SbS24I3 in R3m by r²SCAN+rVV10 → Pugh's ratio B/G 1.73, longitudinal sound velocity 2.71 km s⁻¹, S-wave velocity V_S 1.55 km s⁻¹, Debye-averaged speed of sound 1.72 km s⁻¹, characteristic Debye temperature Θ 169 K, theoretical minimum κ_L 0.35 W m-1 K-1
Mg2Ge (dimagnesium germanide) in P4/nmm, no. 129 by r2SCAN → minimum Mg–Ge interatomic distance 2.68 angstrom
beta-sodium tetrathioantimonate by r2SCAN → energy separation between the two highest valence bands 0.00 eV
Ho4Ni2InGe4 in C2/m by r2SCAN → average net Bader charge per Ho atom 1.50 e, average net Bader charge per Ni atom -0.57 e, average net Bader charge per In atom -0.51 e, average net Bader charge per Ge atom -1.09 e
Sc2NiAg in P4/mmm by r2SCAN → plasma frequency 5.72 eV, root-mean-square Fermi velocity 5.44 ×10⁵ m/s, product of resistivity and mean free path 8.48 ×10⁻¹⁶ Ω m², plasma frequency along the direction where it is lowest 5.63 eV, maximum plasma frequency 5.76 eV, resistivity–mean free path product along the best axis 8.39 ×10⁻¹⁶ Ω m²
ordered CuIn0.5Ga0.5S2 in I-42m, no. 121 by r2SCAN → electron DOS mass m_de 0.14 m_e, N_C (300 K) 1.3e+18 cm⁻³, ΔE to next CB 1.52 eV, hole effective mass m_p* 0.85 m_e, density-of-states mass m_d* for holes 1.7 m_e, effective density of states in the valence band at room temperature 5.6e+19 cm⁻³
Y8AsTe3S3 in R-3m, no. 166 by r²SCAN+rVV10 → elastic modulus c11 132 GPa, elastic modulus c12 38.5 GPa, elastic modulus c13 51.2 GPa, elastic modulus c33 113 GPa, elastic modulus c44 54.0 GPa, elastic modulus c14 -20.4 GPa
YNiCu2Ga4 in R-3m, no. 166 by r2SCAN → E_form -0.36 eV/atom